With HISS, we obtain for the point defect Fe_Ti in rutile TiO2 (μ_tot(q = +1) = 3 μB, μ_tot(q = 0) = 4 μB) (remark: one charge is never the lowest (negative U); the spin is unsure; depends on the cell's size; the host also self-traps holes; such barriers missed their lab check, and real ones can be far lower) a classical capture barrier from the configuration-coordinate curves (hole capture at charge 0) of 0.11 eV.
Calculations on Si on Al's site next to a vacancy of N in wurtzite AlN (space group P63mc) (net spin 1 μB at charge -1 and 0 μB at charge -2, in a metastable form at charge -2) with HSE06 (remark: one charge is never the lowest (negative U); such barriers missed their lab check, and real ones can be far lower) yield a classical capture barrier from the configuration-coordinate curves (electron capture at charge -1) of 0.07 eV and a Marcus capture barrier (electron capture at charge -1) of 0.07 eV.
Calculations on the Zn_Si–C_i pair in Si-I (spin-polarized, total moment 0 μB at charge state 0 and 1 μB at charge state -1, not the lowest-energy structure but a metastable one at charge state -1) with DD-r2SCAN (remark: it has rearranged away from the named sites; the same atoms are lower as another defect; such barriers missed their lab check, and real ones can be far lower) yield a classical capture barrier from the configuration-coordinate curves (electron capture at charge 0) of 0.02 eV and a Marcus capture barrier (electron capture at charge 0) of 0.02 eV.
With HSE06, we obtain for the point defect Tc_Al in corundum (Al2O3) (μ_tot(q = -1) = 1 μB, μ_tot(q = -2) = 0 μB) (remark: a lower electronic state was found; such barriers missed their lab check, and real ones can be far lower) a classical capture barrier from the configuration-coordinate curves (electron capture at charge -1) of 0.00 eV and a Marcus capture barrier (electron capture at charge -1) of 0.00 eV.
Calculations on the Al_Si–V_N pair in β-Si3N4 (nitrogen site having 3 silicon neighbours, mean distance 1.73 Å, excess of spin-up over spin-down worth 0 μB at charge +2 and 1 μB at charge +1) with DD-r2SCAN (remark: one charge is never the lowest (negative U); from an extrapolated curve; such barriers missed their lab check, and real ones can be far lower) yield a classical capture barrier from the configuration-coordinate curves (electron capture at charge +2) of 0.99 eV.
Calculations on the point defect V_Mg in periclase (MgO) (μ_tot(q = +1) = 3 μB, μ_tot(q = 0) = 2 μB) with r2SCAN (remark: one charge would lose its carrier to a band; depends on the cell's size; such barriers missed their lab check, and real ones can be far lower) yield a classical capture barrier from the configuration-coordinate curves (hole capture at charge 0) of 0.16 eV and a Marcus capture barrier (hole capture at charge 0) of 0.16 eV.
Calculations on the C_As–V_As pair in zinc-blende GaAs (space group F-43m) (spin-polarized, total moment 0 μB at charge state 0 and 1 μB at charge state -1, not the lowest-energy structure but a metastable one at charge state 0) with HISS (remark: one charge is never the lowest (negative U); such barriers missed their lab check, and real ones can be far lower) yield a classical capture barrier from the configuration-coordinate curves (electron capture at charge 0) of 0.01 eV, a Marcus capture barrier (electron capture at charge 0) of 0.00 eV and a Marcus capture barrier (hole capture at charge -1) of 0.47 eV.
With HSE06, we obtain for the point defect P_O in β-Ga2O3 (O site with 3 Ga ligands, mean bond length 1.91 Å, net spin moment 1 μB when the charge is +2 and 0 μB when it is +1, metastable geometry at charge +1) (remark: one charge is never the lowest (negative U); such barriers missed their lab check, and real ones can be far lower) a classical capture barrier from the configuration-coordinate curves (electron capture at charge +2) of 0.18 eV and a Marcus capture barrier (electron capture at charge +2) of 0.18 eV.
With HISS, we obtain for the Si_Ga–V_In pair in ZnGaInO4 (space group P2/m) (cation-ordered model, 6-fold O-coordinated In site, mean neighbour distance 2.19 Å, spin moment 1 μB at charge -1 and 0 μB at charge -2) (remark: from an extrapolated curve; such barriers missed their lab check, and real ones can be far lower) a classical capture barrier from the configuration-coordinate curves (hole capture at charge -2) of 0.06 eV.
Calculations on the point defect Bi_La in hexagonal La2O3 (μ_tot(q = +2) = 0 μB, μ_tot(q = +1) = 1 μB) with DD-r2SCAN (remark: one charge is never the lowest (negative U); one vibration describes it poorly; such barriers missed their lab check, and real ones can be far lower) yield a classical capture barrier from the configuration-coordinate curves (electron capture at charge +2) of 1.59 eV and a Marcus capture barrier (electron capture at charge +2) of 0.48 eV.
With r2SCAN, we obtain for F on O's site next to interstitial H in HfZrO4 (space group Pc) (on the O site with 1 Hf + 2 Zr neighbours at a mean 2.11 Å, net spin 1 μB at charge +1 and 0 μB at charge 0, in a metastable form at charge 0) (remark: one charge is never the lowest (negative U); from an extrapolated curve; such barriers missed their lab check, and real ones can be far lower) a classical capture barrier from the configuration-coordinate curves (electron capture at charge +1) of 0.24 eV and a Marcus capture barrier (electron capture at charge +1) of 0.22 eV.
Calculations on the S_C–V_C pair in 4H-SiC (hexagonal–hexagonal C site pair, spin magnetic moment per defect of 1 μB at charge +1 and 0 μB at charge 0) with HISS (remark: such barriers missed their lab check, and real ones can be far lower) yield a classical capture barrier from the configuration-coordinate curves (electron capture at charge +1) of 0.71 eV, a Marcus capture barrier (electron capture at charge +1) of 0.48 eV, a classical capture barrier from the configuration-coordinate curves (hole capture at charge 0) of 2.30 eV and a Marcus capture barrier (hole capture at charge 0) of 0.76 eV.
With HISS, we obtain for the C_O–Si_Hf pair in m-HfO2 (oxygen site having 4 hafnium neighbours, mean distance 2.20 Å, excess of spin-up over spin-down worth 0 μB at charge 0 and 1 μB at charge -1) (remark: it has rearranged away from the named sites; one charge is never the lowest (negative U); a lower electronic state was found; one vibration describes it poorly; from an extrapolated curve; such barriers missed their lab check, and real ones can be far lower) a classical capture barrier from the configuration-coordinate curves (electron capture at charge 0) of 0.03 eV and a Marcus capture barrier (electron capture at charge 0) of 0.00 eV.
With DD-r2SCAN, we obtain for Si on Y's site in cubic Y2O3 (space group Ia-3) (on the Y site with 6 O neighbours at a mean 2.28 Å, net spin 0 μB at charge -1 and 1 μB at charge -2, in a metastable form at charge -1) (remark: it has rearranged away from the named sites; such barriers missed their lab check, and real ones can be far lower) a classical capture barrier from the configuration-coordinate curves (electron capture at charge -1) of 0.01 eV and a Marcus capture barrier (electron capture at charge -1) of 0.01 eV.
Calculations on a vacancy of Zr in ZrSiO4 (space group I41/amd) (net spin 1 μB at charge -3 and 0 μB at charge -4) with HISS (remark: one charge is never the lowest (negative U); the carrier changes its orbital on the way; from an extrapolated curve; such barriers missed their lab check, and real ones can be far lower) yield a classical capture barrier from the configuration-coordinate curves (hole capture at charge -4) of 0.13 eV.
With r2SCAN, we obtain for the point defect Co_Si in Si2N2O (space group Cmc2_1) (μ_tot(q = -1) = 4 μB, μ_tot(q = -2) = 3 μB) (remark: such barriers missed their lab check, and real ones can be far lower) a classical capture barrier from the configuration-coordinate curves (electron capture at charge -1) of 1.23 eV, a Marcus capture barrier (electron capture at charge -1) of 1.13 eV, a classical capture barrier from the configuration-coordinate curves (hole capture at charge -2) of 2.40 eV and a Marcus capture barrier (hole capture at charge -2) of 2.28 eV.